Simulation summary

PBEsol run on ZrCuAl2 (space group P4/mmm), neutral Zr_Cu, 32-atom cell finished: density of states within about 0.4 eV of the Fermi level = 0.390 states/eV per atom